Sc₃MnAl₃Si₂ in No. 157, neutral Va(Sc) defect, 27-site supercell by r²SCAN+rVV10 (remark: not the ground state) -> D(E) averaged from about 0.4 eV below to about 0.4 eV above EF 0.409 states/eV per atom, spin polarization near the Fermi level -36.37 %, maximum spin magnetic moment on a single atom 3.202 μ_B